{"formula": "SrPd3CuB", "sg": "P6/mmm", "case": "v_{Cu}^{0} defect, cell size N_atoms = 36", "xc": "BEEF-vdW", "density of states within about 0.4 eV of the Fermi level [states/eV per atom]": 0.303}
{"formula": "Ag3Cu2Al3", "sg": "R3m", "case": "Hg substituting for Al (next to 9 Al and 3 Cu), 1 in 12", "xc": "LDA", "density of states within about 0.4 eV of the Fermi level [states/eV per atom]": 0.276}
{"formula": "MgRh3B", "sg": "C2", "xc": "PBEsol", "density of states within about 0.4 eV of the Fermi level [states/eV per atom]": 0.640}
{"formula": "Ag2SbTe2Se", "sg": "Cmc21", "xc": "r²SCAN-L", "density of states within about 0.4 eV of the Fermi level [states/eV per atom]": 0.677}
{"formula": "SnGeTe2", "sg": "Cmcm", "xc": "r²SCAN+rVV10", "density of states within about 0.4 eV of the Fermi level [states/eV per atom]": 0.247, "energy of mixing from GeTe and SnTe in the I4/mmm structure [meV/atom]": 9.922}
{"formula": "GeSi13C2", "sg": "Cm", "case": "v_{Si}^{0} defect (site 8 of 10), cell size N_atoms = 32", "xc": "optB88-vdW", "density of states within about 0.4 eV of the Fermi level [states/eV per atom]": 0.165}
{"formula": "SrPd4Si2", "sg": "P42/mnm", "xc": "vdW-DF3-opt1", "density of states within about 0.4 eV of the Fermi level [states/eV per atom]": 0.463}
{"formula": "CaAg2ZnF8", "sg": "C2/m", "xc": "LDA", "density of states within about 0.4 eV of the Fermi level [states/eV per atom]": 0.417}
{"formula": "CaPtAl2", "sg": "R3m", "case": "Cd substituting for Ca, 1 in 8", "xc": "r2SCAN", "remark": "doubtful", "density of states within about 0.4 eV of the Fermi level [states/eV per atom]": 0.347}
{"formula": "NiGa5", "sg": "I4/mcm", "case": "Co_{Ni} defect, 1 out of 4", "xc": "r²SCAN+rVV10", "remark": "doubtful", "density of states within about 0.4 eV of the Fermi level [states/eV per atom]": 0.289}
{"formula": "Nb3Au2", "sg": "I4/mmm", "case": "Ir_{Au} defect, dopant: Ir, 25%", "xc": "r2SCAN", "density of states within about 0.4 eV of the Fermi level [states/eV per atom]": 0.702}
{"formula": "Hf3TaN4", "sg": "Pmm2", "case": "Zr_{Hf} defect (site 2 of 3), 1 out of 12", "xc": "PBEsol", "density of states within about 0.4 eV of the Fermi level [states/eV per atom]": 0.312}
{"formula": "TaNb4Ga3", "sg": "C2/c", "case": "v_{Ta}^{0} defect, cell size N_atoms = 32", "xc": "optB88-vdW", "density of states within about 0.4 eV of the Fermi level [states/eV per atom]": 0.697}
{"formula": "YHfSb", "sg": "P4/nmm", "case": "neutral Y-on-Hf antisite, 24-atom cell", "xc": "PBEsol", "density of states within about 0.4 eV of the Fermi level [states/eV per atom]": 0.774}
{"formula": "Y4CuSn8", "sg": "Pmm2", "xc": "SG4", "remark": "doubtful", "density of states within about 0.4 eV of the Fermi level [states/eV per atom]": 0.375}
{"formula": "Zr2IrPtSi2", "sg": "Pmn21", "case": "Pt_{Si}^{0} defect (next to 3 Ir, 1 Pt and 5 Zr), cell size N_atoms = 24", "xc": "r²SCAN+rVV10", "density of states within about 0.4 eV of the Fermi level [states/eV per atom]": 0.490}
{"formula": "ZrRhGa", "sg": "P-62m", "case": "Sc substituting for Zr, 5.56% Sc", "xc": "PBEsol", "remark": "doubtful: the cells may differ in a second way, such as a distortion that only some of them made, so their differences needn't come from the stated change", "density of states within about 0.4 eV of the Fermi level [states/eV per atom]": 0.549}
{"formula": "Cu6ZnO8", "sg": "I4/mmm", "xc": "SCAN+rVV10", "density of states within about 0.4 eV of the Fermi level [states/eV per atom]": 0.450}
{"formula": "auricupride (AuCu3)", "case": "In_{Cu} defect, dopant: In, 16.7%", "xc": "HSE06", "density of states within about 0.4 eV of the Fermi level [states/eV per atom]": 0.218}
{"formula": "AuInSn", "sg": "C2/m", "xc": "r2SCAN", "density of states within about 0.4 eV of the Fermi level [states/eV per atom]": 0.415, "shear modulus (Hill average) [GPa]": 11.72, "Young's modulus (Hill average) [GPa]": 32.93, "Poisson's ratio (Hill average)": 0.405, "longitudinal speed of sound in a polycrystal [km/s]": 2.763, "transverse speed of sound in a polycrystal [km/s]": 1.103}
{"formula": "MgFeIr2", "sg": "P4/mmm", "case": "Ru_{Fe} defect, 1 out of 8", "xc": "rev-vdW-DF2", "density of states within about 0.4 eV of the Fermi level [states/eV per atom]": 0.911, "spin polarisation near the Fermi level [%]": 2.57, "net spin moment of the cell [μB]": 0.753, "largest spin moment on one atom [μB]": 2.051}
{"formula": "La2Cu4Ge3As", "sg": "P4mm", "case": "Zn_{Ge} defect (site 1 of 3), 1 out of 9", "xc": "r2SCAN", "density of states within about 0.4 eV of the Fermi level [states/eV per atom]": 0.280}
{"formula": "TiNb11", "sg": "P2/m", "xc": "SOGGA11", "density of states within about 0.4 eV of the Fermi level [states/eV per atom]": 1.471}
{"formula": "Mg3In2Sn3", "sg": "P-1", "xc": "AM05", "density of states within about 0.4 eV of the Fermi level [states/eV per atom]": 0.414}